monoclinic zirconia, defect pair of fluorine substituting for oxygen and nitrogen substituting for oxygen, charge -1, spin 1/2, on the O site with 4 Zr at a mean 2.21 Å and the O site with 3 Zr at a mean 2.09 Å, about C1 symmetry, nucleus: Zr with 7 O at 2.08 to 2.26 Å, 3.24 Å from the atom with the most spin by PBEsol on HSE06 geometries (remark: hardly checked against measurements for such a metal; much of the isotropic part may be the PAW potential's error; the isotropic part is numerically unsure by about 3 MHz; the orbital term is left out, and may be large; the isotropic part lacks core polarization) -> isotropic ⁹¹Zr hyperfine coupling a 23.7 MHz